First-principles data

Al(N(CH3)2)2I adsorbed on Al-terminated θ-CuAl2(001) by optB88-vdW//rev-vdW-DF2 (remark: the same calculation in rev-vdW-DF2 missed its lab check) => adsorption energy (negative if bound) -2.95 eV, formation energy (against Al(s), CH4(g), NH3(g), HI(g) and H2(g)) -0.95 eV